At the rev-vdW-DF2 level, HCO adsorbed on Ni-terminated δ-Ni2Si(100) (axes b < a < c) precovered with 15.3 Si per nm² (surface cell area 1.05 nm²) (remark: this method missed its lab check on clean surfaces) shows a formation energy w.r.t. CH4(g) + H2O(g) + H2(g) of 0.93 eV and a ΔE_ads relative to the clean surface (positive = weaker adsorption) of -0.49 eV.
According to HISS, interstitial-type H defect near the boundary of non-crystalline ZrO2 on non-crystalline Al2O3 (0.3 Å inside a-Al2O3 from interface 2, coordinated by 1 O (q = +1) or 2 Zr (q = -1), E_F = E_V of a-ZrO2, H2 molecule reference) (remark: one site in one model; not checked against measurements) has an E^f (q = -1) of 4.71 eV.
At the rev-vdW-DF2 level, atomic H adsorbed on Mo(110) precovered with 1.1 PhMe per nm² (1.75 nm² cell) (remark: this method missed its lab check on clean surfaces) shows a formation energy relative to H2(g) of -0.72 eV.
According to optB88-vdW//rev-vdW-DF2, CH3CHI on Rh(111) with 9.9 preadsorbed F atoms per nm² (surface cell area 1.01 nm²) (remark: the same calculation in rev-vdW-DF2 missed its lab check on clean surfaces; an adsorbed state may be short-lived) has a formation energy w.r.t. CH4(g) + HI(g) + H2(g) of 0.10 eV.
According to optB88-vdW//rev-vdW-DF2, CH3CHOH adsorbate on Ru(0001) predosed with 1.3 dmpd per square nanometre (1.59 nm² cell, dmpd: 2,4-dimethylpentadienyl) (remark: the same calculation in rev-vdW-DF2 missed its lab check on clean surfaces) has a formation energy w.r.t. CH4(g) + H2O(g) + H2(g) of 1.38 eV.
At the r2SCAN level, nitrogen substituting for oxygen in amorphous gallium zinc oxide with Ga:Zn = 1:1 (mean across sites, E_F at CBM, reservoirs ½N2 and ½O2) (remark: a learned potential made the glass; not checked against measurements, and a related check on crystals missed; a single hole may be bound too weakly) shows a defect formation energy E^f[X^q] for q = 0 of 4.48 eV.
At the HSE06 level, the H interstitial near the SiO2/4H-SiC(1-100) interface (1.7 Å deep in a-SiO2 from interface 1, 1 O bonded in charge state +1, 1 O bonded in charge state -1, E_F = VBM of 4H-SiC, H2-molecule chemical potential) (remark: one site in one model; its rebonding leaves an atom further out short of a bond; involves a charge that breaks a bond of the interface's own; the H stays a proton, with its electrons on the stack's own atoms; not checked against measurements) shows an E^f (q = 0) of 0.10 eV and an E^f (q = -1) of 2.06 eV.
According to RPBE//rev-vdW-DF2, Cu(CH3CH(CH3)NC(CH2)NCH(CH3)CH3) adsorbed on Al/Cu-terminated η2-CuAl(001) (axes b < c < a) (remark: the same calculation in rev-vdW-DF2 missed its lab check) has a formation energy ΔE_f with respect to solid copper and gaseous CH4, NH3 and H2 of 8.73 eV.
According to HISS, Hf on In's site near the interface of amorphous HfO2 on amorphous In2O3 (6.6 Å into the amorphous In2O3 from interface 1, at a site bonded to 6 O, Fermi level at the VBM of amorphous In2O3, against hcp Hf and tetragonal In) (remark: one site in one model; a hybrid's energy for a metal is a doubtful reference; not checked against measurements) has an E^f (q = +1) of -8.77 eV.
According to optB88-vdW//rev-vdW-DF2, SiH2CH3 adsorbed on Ni/Si-terminated NiSi(111) precovered with 6.9 Cl per nm² (1.16 nm² cell) (remark: the same calculation in rev-vdW-DF2 missed its lab check on clean surfaces) has a formation energy w.r.t. CH4(g) + SiH4(g) + H2(g) of -0.34 eV and a ΔE_ads relative to the clean surface (positive = weaker adsorption) of 0.41 eV.
According to HISS, Ga_Si defect near the interface between amorphous SiO2 and the amorphous InGaZnO4 beneath it (5.7 Å into the amorphous SiO2 from interface 1, at a site bonded to 4 O, Fermi level at the VBM of amorphous InGaZnO4, against α-Ga and Si) (remark: one site in one model; a hybrid's energy for a metal is a doubtful reference; not checked against measurements) has an E^f (q = +1) of 6.29 eV, an E^f (q = 0) of 6.81 eV and an E^f (q = -1) of 7.92 eV.
At the HSE06 level, interstitial H near the interface of SiO2 on Si(001) (model 2) (1.1 Å into the Si from interface 1, bonded to 2 Si at charge +1, bonded to 1 Si at charge -1, Fermi level at the VBM of Si, against H2 molecules) (remark: one site in one model; includes a wider rearrangement of the stack; its depth differs with its charge; not checked against measurements) shows an E^f (q = -1) of 1.58 eV.
At the optB88-vdW//rev-vdW-DF2 level, cyclo-C(CH2O)CHCHCHCH adsorbed on Ir(100) (remark: the same calculation in rev-vdW-DF2 missed its lab check) shows a formation energy w.r.t. H2O(g) + CH4(g) + H2(g) of 4.13 eV.
At the optB88-vdW//rev-vdW-DF2 level, NiO(iPr-dad) adsorbed on Ni(111) (iPr-dad: 1,4-diisopropyl-1,4-diazabutadiene) (remark: the same calculation in rev-vdW-DF2 missed its lab check) shows an E_form (ref. Ni(s), CH4(g), NH3(g), H2O(g), H2(g)) of 5.78 eV.
At the r2SCAN level, a vacant Ge site near the interface between a SiO2 layer and the underlying Si0.75Ge0.25(110) held at the in-plane lattice constant of Si (4.6 Å into the Si0.75Ge0.25 from interface 2, at a site bonded to 4 Si, Fermi level at the VBM of Si0.75Ge0.25, against Ge) (remark: one site in one model; the defect moves or rebonds away from this site; not checked against measurements) shows an E^f (q = +1) of 3.32 eV.
At the rev-vdW-DF2 level, SiH2CH3 adsorbed on the Pt (111) facet (remark: this method missed its lab check) shows a formation energy w.r.t. CH4(g) + SiH4(g) + H2(g) of -1.14 eV.